First-principles data

Within r2SCAN+rVV10, LuCI in P2₁/c is found to have a spectral width of the hyperbolic region of 0.80 eV, a chroma C* of 13, a L* of 54, an a* (redness/greenness) of 7, a CIELAB b* of 11 and a solar absorptivity of a planar surface of 65 %.
BaPd₂Al₂ in I4/mmm was studied in r²SCAN, where its volume equals 22.0 A^3/atom.